Calculated properties

formula & symmetry & case & functional & result \\
\hline
rhombohedral LuZn$_{2}$SbO$_{6}$ & R3, #146 & - & TASK & calculated minimum direct band gap 3.771 eV \\
hexagonal Ag$_{6}$In$_{2}$BiSb & P-6m2, #187 & - & DFT (PBEsol) & D(E) averaged from about 0.2 eV below to about 0.2 eV above E$_{F}$ 0.420 states/eV per atom \\
ZrPtGe2 & P4/nmm & - & MACE-MPA-0 (machine-learned potential) & compression modulus 137 GPa \\
rhombohedral CaCoNi$_{3}$O$_{8}$ & R-3m, #166 & - & DFT (PBEsol) & net magnetic moment μ 0.07 μ_B/atom \\
Nb3SnGe5 & C2 & - & MACE-MPA-0 (machine-learned potential) & atomic volume 17.0 A^3/atom \\
rhombohedral CdCr$_{2}$SnO$_{6}$ & R3, #146 & - & PBEsol+U & conduction-band effective mass 0.42 m0 \\
trigonal BaAl$_{2}$Ti$_{2}$O$_{8}$ & P-3, #147 & - & LAK & calculated minimum direct band gap 5.222 eV \\
tetragonal CuPS$_{3}$ & P4$_{2}$/mnm, #136 & at 4 GPa & HSE06 hybrid DFT & conduction-band effective mass 1.09 m0 \\
tetragonal Nb$_{3}$Fe$_{2}$Cu & P4/mmm, #123 & on the lattice of Hf3Fe2Cu & DFT (PBEsol) & D(E) averaged from about 0.2 eV below to about 0.2 eV above E$_{F}$ 1.129 states/eV per atom; spin polarisation in the vicinity of the Fermi level 31.27 %; largest single-site spin moment (m$_{max}$) 1.329 μB \\
rorisite (CaFCl) & P4/nmm & -1.2% biaxial strain in the (001) plane & DD-r2SCANH & calculated minimum direct band gap 9.309 eV \\
tetragonal Mg$_{3}$CdSn$_{2}$Se$_{6}$ & P4mm, #99 & - & HSEsol & calculated E$_{g}$ 0.00 eV \\
monoclinic FeAg$_{2}$ZnO$_{4}$ & P2/m, #10 & spins up-up-down & BEEF-vdW & net magnetic moment μ 0.08 μ_B/atom \\